First-principles data

* Mo* on Si-terminated Mo3Si(110) pre-covered with 14.8 Si nm⁻², 1.35 nm² cell: optB88-vdW//rev-vdW-DF2 (remark: the same calculation in rev-vdW-DF2 missed its lab check on clean surfaces; the layer has a lower arrangement that the search missed) E_form relative to bulk Mo 0.65 eV, change in adsorbate binding energy from the clean surface (positive = weakened, negative = strengthened) -0.54 eV
* NH2 on the COD-covered Ru(0001) surface (1.3 COD nm⁻²), 1.59 nm² cell, cod: 1,5-cyclooctadiene: optB88-vdW//rev-vdW-DF2 (remark: the same calculation in rev-vdW-DF2 missed its lab check on clean surfaces) E_f (vs. NH3(g), H2(g)) -0.60 eV
* Ge on Si's site near the interface of HfO2/SiO2 on Si(001), 1.2 Å into the amorphous SiO2 from interface 2, the first interface of SiO2 with HfO2, at a site bonded to 4 O, Fermi level at the VBM of Si, against Ge and Si: HSE06 (remark: one site in one model; includes a wider rearrangement of the stack; not checked against measurements) defect formation energy in charge state -1 5.13 eV, defect formation energy in charge state -2 5.12 eV
* cyclo[CCCHCHCHCH] adsorbed on Ru/Si-terminated CsCl-type RuSi(110) precovered with 12.3 Si per nm², 0.97 nm² cell: rev-vdW-DF2 (remark: this method missed its lab check on clean surfaces) E_f (vs. CH4(g), H2(g)) 6.21 eV, change in adsorbate binding energy from the clean surface (positive = weakened, negative = strengthened) -0.78 eV